First-principles data

We ran r2SCAN+rVV10 on CaYBi (I4/mmm) and found that its maximum ρλ over the transport axes is 151 ×10⁻¹⁶ Ω m² and its current spin polarization is 49 %.

We ran r²SCAN on Sc₄ZrIn₂ (P1̄) and found that its DOS at EF is 0.67 per eV per atom.